{"compound": "BN", "space_group": "F-43m", "system": "N primary knock-on atom (PKA), PKA bonded to 4 B, 184-atom supercell, T = 0 K, recoil about 3° off [-1-1-1] and 3° from the direction to a bonded neighbor, impact parameter 0.1 Å with the B atom 1.6 Å ahead", "method": "r²SCAN molecular dynamics", "remark": "not checked against measurements; from the kinematics of one head-on collision with a free atom", "threshold Xe ion energy for any lasting displacement damage [eV]": 267, "electron beam energy threshold for any lasting displacement damage [keV]": 421}